Calculated properties

Calculations on the recoil ejection of HfF from the surface of F-modified a-HfO<sub>2</sub> (O → 2 F, 10.0 per nm²), initially bare (HfF (bridging ligands included) given a 18.36 eV kick normal to and out of the surface, 3 Hf-O, 2 Hf-F and 1 F-Hf bonds to the surface, Hf lying 3.39 Å below the top atom, 1.19 nm² lateral cell, 0 K, one MD run) with r2SCAN molecular dynamics (remark: may be off, as the trajectory didn't conserve energy well; a learned potential made the glass) yield a PE gain (t = 330.32 fs) of 12.07 eV and a PE gain (t = 363.22 fs) of 12.25 eV. With r2SCAN molecular dynamics, we obtain for one impact of a neutral 5 eV H atom on Si(100)-(2×1), with one H on each dimer atom (incident along the normal, aimed at a point 0.1 Å from the highest Si atom, on a line that passes 0.58 Å from H 1.4 Å above the top and 0.10 Å from Si at the top, slab at 0 K, depths below the host's highest atom, negative above it) (remark: the total energy wasn't well conserved; one trajectory, not a mean) a PE gain (t = 11.9 fs) of 2.38 eV, a PE gain (t = 14.9 fs) of 0.92 eV, a PE gain (t = 22 fs) of 2.82 eV, a PE gain (t = 29.4 fs) of 2.41 eV, a PE gain (t = 36.9 fs) of 3.11 eV and a PE gain (t = 44.8 fs) of 2.35 eV.